Computed values

formula & case & method & remark & log10 of the equilibrium site occupancy (fraction of sites) by the intact molecule at 250 °C, neglecting reactions \\
\hline
a-SiO$_{2}$ with an OH site density of 4.1 sites/nm² & SnCl4 adsorbed, 1.45 nm² cell, gas at 10 Pa & transition-state theory on r²SCAN+rVV10 & not checked against measurements; one patch of a glass that a learned potential made; the slab has a lower form & -6.4 \\
a-Si$_{3}$N$_{4}$ surface bearing 4.3 NH$_{2}$ groups and 4.3 NH groups per nm² & (cyclopentadienyl)trimethoxohafnium adsorbed on a full inhibitor layer of acetic acid (bound by AcOH + NH2* → C2H3O2* + NH3; 4.3 per nm²), 1.16 nm² cell, gas at 10 Pa & transition-state theory on optB88-vdW//r²SCAN+rVV10 & not checked against measurements; one patch of a glass that a learned potential made; the slab has a lower form; with estimated vibrations & -11.0 \\
clean (0001) surface of ruthenium & isopropanol adsorbed, 1.01 nm² cell, gas at 10 Pa & transition-state theory on r²SCAN+rVV10 & - & -2.3 \\
clean (110) surface of tungsten & (2,4-dimethylpentadienyl)(ethylcyclopentadienyl)ruthenium adsorbed, 1.13 nm² cell, gas at 10 Pa & transition-state theory on rev-vdW-DF2//r²SCAN+rVV10 & this method missed its lab check on desorption; crowded by its periodic images; the adsorbed molecule has a nearly broken bond & 0.0 \\
a-Al$_{2}$O$_{3}$ with an OH site density of 7.2 sites/nm² & Mo(CO)6 adsorbed on a full inhibitor layer of aniline (bound by aniline + OH* → C6H6N* + H2O; 4.5 per nm²), less one molecule per cell,, 1.11 nm² cell, gas at 10 Pa & transition-state theory on HSE06-D3(BJ)//r²SCAN+rVV10 & not checked against measurements; one patch of a glass that a learned potential made; the slab has a lower form; with estimated vibrations & -7.9 \\